Within HISS+SOC, the (11-20) facet of SrBeSbH [P3m1, #156] (thickness t = 8.4 Å) is found to have a theoretical min. direct gap of 2.205 eV.
The (100) facet of CaMgSi2P4 [I-4, #82] (thickness t = 12.6 Å) was studied in optB88-vdW, where its theoretical min. direct gap equals 0.984 eV.
The (100) facet of Ga2BAs3 [I-4m2, #119] (thickness t = 9.4 Å) was studied in HISS, where its theoretical min. direct gap equals 1.452 eV.
The (100) facet of ordered CdS0.2Se0.8 [I-4m2, #119] (thickness t = 8.5 Å) was studied in DFT-HSE06, where its theoretical min. direct gap equals 2.255 eV.
The (100) facet of Pb3Sn2SeTe4 [Imm2, #44] (thickness t = 8.9 Å) was studied in HISS, where its theoretical min. direct gap equals 1.071 eV.
Within HSEsol, a (110) film of Pb3S2I2 (about 12 Å thick (on the ordered crystal's own axes), with Sn for the outermost Pb) is found to have a theoretical min. direct gap of 2.493 eV.
A nanosheet of SnZnS2 [P63mc, #186] (1 monolayer) was studied in r2SCAN+rVV10, where its theoretical min. direct gap equals 1.421 eV.
Within DFT-HSE06, the (110) facet of CsTiSeS2 [P-1, #2] (thickness t = 13.7 Å) is found to have a theoretical min. direct gap of 1.156 eV.
The (100) facet of Hg2Zn3S2Te3 [Imm2, #44] (thickness t = 8.4 Å) was studied in DFT-HSE06, where its theoretical min. direct gap equals 1.481 eV.
Within DFT-HSE06, the (11-20) facet of CsHgBiF6 [P312, #149] (thickness t = 6.2 Å) is found to have a theoretical min. direct gap of 5.609 eV.
Within r2SCAN+D3(BJ), the (001) facet of Hf2TiO6 [P42/mnm, #136] (thickness t = 9.4 Å) is found to have a theoretical min. direct gap of 3.437 eV.
Within rVV10, a nanosheet of SbBO3 [P-1, #2] (1 monolayer) is found to have a theoretical min. direct gap of 3.777 eV.
The (010) surface of In3GaNAs3 [Cm] (4.0 Å film) was studied in HSE12s, where its theoretical min. direct gap equals 2.488 eV.
The (001) facet of ScGa2AlO6 [C2/c, #15] (thickness t = 10.3 Å) was studied in HISS, where its theoretical min. direct gap equals 5.321 eV.
The (010) facet of AgHgSI [P212121, #19] (thickness t = 3.8 Å) was studied in HSEsol, where its theoretical min. direct gap equals 3.110 eV.
Within DFT-PBEsol, the (100) facet of FrTl2Cl3 [I4/mmm, #139] (thickness t = 9.4 Å) is found to have a theoretical min. direct gap of 3.308 eV.